DFT results

[PET-OMat-S (machine-learned potential)] NbMo (Fd-3m), (111) surface, 11.1 Å film: surface formation energy = 2.8 J/m^2
[r²SCAN] MoAl4(100) surface (I4/m, tetragonal), 9.8 Å film: surface formation energy = 1.9 J/m^2
[PBEsol] Ti4TaFe5(110) surface (P4/mmm, tetragonal), 8.3 Å film: surface formation energy = 2.7 J/m^2
[HISS] FeCo4Ni4(001) surface (I4/mmm, tetragonal), 5.2 Å film (remark: doubtful: it includes the strain energy of another functional's geometry): surface formation energy = 1.2 J/m^2
[PET-MAD-S 1.6 (machine-learned potential)] PbClI (P4/nmm), (100) surface, 11.8 Å film: surface formation energy = 0.1 J/m^2
[PET-OMat-S (machine-learned potential)] Fe2CoPt2Ni(110) surface (P4mm, tetragonal), 3.7 Å film: surface formation energy = 2.1 J/m^2
[OFR2] TiNi3Zn2 (P4/mmm), (101) surface, 10.5 Å film (remark: doubtful: it includes the strain energy of another functional's geometry): surface formation energy = 2.1 J/m^2
[PET-MAD-S 1.6 (machine-learned potential)] BaGa (P63/mmc), (11-20) surface, 11.2 Å film: surface formation energy = 0.6 J/m^2
[LDA] MgSbSe2I (C2/m), (010) surface, 4.0 Å film (remark: doubtful: it includes the strain energy of another functional's geometry): surface formation energy = 0.4 J/m^2
[PBEsol] Zr3Co2Cu(110) surface (P4/mmm, tetragonal), 6.7 Å film: surface formation energy = 1.8 J/m^2
[HSE03] Nb2W(001) surface (I4/mmm, tetragonal), 9.7 Å film (remark: doubtful: it includes the strain energy of another functional's geometry): surface formation energy = 2.7 J/m^2
[LDA] TiPd2In (P63/mmc), (11-20) surface, 8.7 Å film (remark: doubtful: it includes the strain energy of another functional's geometry): surface formation energy = 1.9 J/m^2